Computed values

PBEsol run on Pt4SnSe10, sheet, biaxial in-plane strain ε = +2% finished: calculated bandgap = 1.06 eV
PBEsol run on TlI, sheet, biaxial in-plane strain ε = +1.5% finished: CBM depth below vacuum = 2.71 eV